Computed values

Compound, Space group, System, Method, Remark, Result
CuPbO2, "P4mm, #99", -, vdW-DF-cx, doubtful: it relaxed to a cell whose proportions differ from the given one's by over 8%; without LO-TO splitting, top zone-centre optical mode 496 1/cm
WMo2GeSi5, "Cm, #8", -, r2SCAN meta-GGA, -, average distance from the W site to its 10 nearest neighbors 2.630 Å
VTaTiC3, P3m1, -, PET-OMat-S (machine-learned potential), -, isotropic shear modulus μ (Hill approximation) 185.4 GPa; Young's modulus (Voigt–Reuss–Hill average) 454.1 GPa; single-crystal elastic constant C11 517.4 GPa; single-crystal elastic constant C12 152.8 GPa; single-crystal elastic constant C13 163.3 GPa; single-crystal elastic constant C33 483.0 GPa
CuAl4, "Ccce, #68", under an applied pressure of 10 GPa, DFT (PBE), -, electronic density of states near the Fermi level (within about 0.2 eV) 0.302 states/eV per atom